Simulation summary

Formula, System, Theory, Remark, "Reaction energy with the products still adsorbed, referenced to the separated reactants [eV]"
bare TiN(100) surface, "reaction Si2Cl6 → Si(SiCl3)Cl2* + Cl* at a full inhibitor layer of aniline (bound by aniline → C6H6N* + ½ H2; 4.5 per nm²), less one molecule per cell,, 1.78 nm² cell", optB88-vdW//r²SCAN+rVV10, not checked against measurements, -1.66